DFT results

Task: estimate the LAK result for the Ta-Pt compound TaPt<sub>3</sub> [P2<sub>1</sub>/m] (relaxed using the r2SCAN functional, a the shortest axis and c the longest).
Answer: ρλ product (constant mean free path, from the direction-averaged conductivity) 29.1 ×10⁻¹⁶ Ω m²

Q: What does LAK give for LaPt<sub>2</sub>Si<sub>2</sub> (lanthanum platinum silicide) [P4/nmm] (DFT-r2SCAN optimised crystal structure)?
A: The ρ₀λ product along a (constant mean free path approximation) is 9.90 ×10⁻¹⁶ Ω m², the product of bulk resistivity and electron mean free path for current along c, with constant mean free path is 37.9 ×10⁻¹⁶ Ω m² and the ρλ product (constant mean free path, from the direction-averaged conductivity) is 13.1 ×10⁻¹⁶ Ω m².

Task: estimate the HSE06 result for NaTl [P63/mmc] (r2SCAN structure).
Answer: ρ₀λ product along a (constant mean free path approximation) 38.8 ×10⁻¹⁶ Ω m², product of bulk resistivity and electron mean free path for current along c, with constant mean free path 253 ×10⁻¹⁶ Ω m² and ρλ product (constant mean free path, from the direction-averaged conductivity) 54.1 ×10⁻¹⁶ Ω m²

Task: estimate the r²SCAN result for NbNiAs (niobium nickel arsenide) [Pnma] (r²SCAN geometry, b < a < c setting).
Answer: ρ₀λ product along a (constant mean free path approximation) 46.6 ×10⁻¹⁶ Ω m², resistivity–mean free path product for transport along b, constant-λ approximation 51.5 ×10⁻¹⁶ Ω m², product of bulk resistivity and electron mean free path for current along c, with constant mean free path 45.7 ×10⁻¹⁶ Ω m² and ρλ product (constant mean free path, from the direction-averaged conductivity) 47.8 ×10⁻¹⁶ Ω m²

Q: What does r²SCAN give for CsCl-type ruthenium monosilicide [Pm-3m] (remark: not checked against measurements)?
A: The ρ₀λ figure of merit in the constant-mean-free-path approximation is 17.6 ×10⁻¹⁶ Ω m².

Task: estimate the r²SCAN result for ZrIrSi [Pnma] (r2SCAN structure, axes b < a < c).
Answer: ρ₀λ product along a (constant mean free path approximation) 25.8 ×10⁻¹⁶ Ω m², resistivity–mean free path product for transport along b, constant-λ approximation 17.1 ×10⁻¹⁶ Ω m², product of bulk resistivity and electron mean free path for current along c, with constant mean free path 15.1 ×10⁻¹⁶ Ω m² and ρλ product (constant mean free path, from the direction-averaged conductivity) 18.4 ×10⁻¹⁶ Ω m²

Task: estimate the HSE06 result for ZrIrSn [P-62c] (r2SCAN structure).
Answer: ρ₀λ product along a (constant mean free path approximation) 78.9 ×10⁻¹⁶ Ω m², product of bulk resistivity and electron mean free path for current along c, with constant mean free path 20.1 ×10⁻¹⁶ Ω m² and ρλ product (constant mean free path, from the direction-averaged conductivity) 40.0 ×10⁻¹⁶ Ω m²

Task: estimate the TASK result for the Zr-Al compound Zr<sub>4</sub>Al<sub>3</sub> [P6/mmm] (remark: not checked against measurements).
Answer: ρ₀λ product along a (constant mean free path approximation) 23.5 ×10⁻¹⁶ Ω m², product of bulk resistivity and electron mean free path for current along c, with constant mean free path 12.4 ×10⁻¹⁶ Ω m² and ρλ averaged over directions at constant λ 18.1 ×10⁻¹⁶ Ω m²

Q: What does r²SCAN+SOC give for TiPtSi (titanium platinum silicide) [Pnma] (r²SCAN geometry, b < a < c setting)?
A: The ρ₀λ product along a (constant mean free path approximation) is 142 ×10⁻¹⁶ Ω m², the resistivity–mean free path product for transport along b, constant-λ approximation is 88.7 ×10⁻¹⁶ Ω m², the product of bulk resistivity and electron mean free path for current along c, with constant mean free path is 109 ×10⁻¹⁶ Ω m² and the ρλ product (constant mean free path, from the direction-averaged conductivity) is 109 ×10⁻¹⁶ Ω m².

Task: estimate the GGA-PBEsol result for Sm-type lithium (DFT-r2SCAN optimised crystal structure).
Answer: ρ₀λ product along a (constant mean free path approximation) 9.89 ×10⁻¹⁶ Ω m², product of bulk resistivity and electron mean free path for current along c, with constant mean free path 9.75 ×10⁻¹⁶ Ω m² and ρλ product (constant mean free path, from the direction-averaged conductivity) 9.84 ×10⁻¹⁶ Ω m²

Q: What does HSE06 give for MnP-type platinum silicide (remark: not checked against measurements; the lattice has imaginary phonons at 295 K in one or more functionals)?
A: The ρ₀λ product along a (constant mean free path approximation) is 15.3 ×10⁻¹⁶ Ω m², the resistivity–mean free path product for transport along b, constant-λ approximation is 16.8 ×10⁻¹⁶ Ω m², the product of bulk resistivity and electron mean free path for current along c, with constant mean free path is 18.9 ×10⁻¹⁶ Ω m² and the ρλ averaged over directions at constant λ is 16.9 ×10⁻¹⁶ Ω m².

Task: estimate the r²SCAN+SOC result for YIr4B4 [P42/n] (r2SCAN structure).
Answer: ρ₀λ product along a (constant mean free path approximation) 60.1 ×10⁻¹⁶ Ω m², product of bulk resistivity and electron mean free path for current along c, with constant mean free path 17.1 ×10⁻¹⁶ Ω m² and ρλ product (constant mean free path, from the direction-averaged conductivity) 32.7 ×10⁻¹⁶ Ω m²

Task: estimate the TASK result for L12 TaRh3 [Pm-3m] (remark: not checked against measurements).
Answer: ρ₀λ figure of merit in the constant-mean-free-path approximation 9.53 ×10⁻¹⁶ Ω m²

Task: estimate the GGA-PBEsol result for CaZn<sub>2</sub>Si<sub>2</sub> (calcium zinc silicide) [I4/mmm] (DFT-r2SCAN optimised crystal structure).
Answer: ρ₀λ product along a (constant mean free path approximation) 20.8 ×10⁻¹⁶ Ω m², product of bulk resistivity and electron mean free path for current along c, with constant mean free path 28.5 ×10⁻¹⁶ Ω m² and ρλ product (constant mean free path, from the direction-averaged conductivity) 22.8 ×10⁻¹⁶ Ω m²

Task: estimate the r²SCAN+SOC result for the Ba-Pb compound BaPb [Cmcm] (relaxed using the r2SCAN functional, c the shortest axis and b the longest).
Answer: ρ₀λ product along a (constant mean free path approximation) 58.2 ×10⁻¹⁶ Ω m², resistivity–mean free path product for transport along b, constant-λ approximation 186 ×10⁻¹⁶ Ω m², product of bulk resistivity and electron mean free path for current along c, with constant mean free path 39.9 ×10⁻¹⁶ Ω m² and ρλ product (constant mean free path, from the direction-averaged conductivity) 63.0 ×10⁻¹⁶ Ω m²

Task: estimate the GGA-PBEsol result for NbPS [Immm] (relaxed using the r2SCAN functional, a the shortest axis and c the longest).
Answer: ρ₀λ product along a (constant mean free path approximation) 17.9 ×10⁻¹⁶ Ω m², resistivity–mean free path product for transport along b, constant-λ approximation 15.2 ×10⁻¹⁶ Ω m², product of bulk resistivity and electron mean free path for current along c, with constant mean free path 38.4 ×10⁻¹⁶ Ω m² and ρλ product (constant mean free path, from the direction-averaged conductivity) 20.3 ×10⁻¹⁶ Ω m²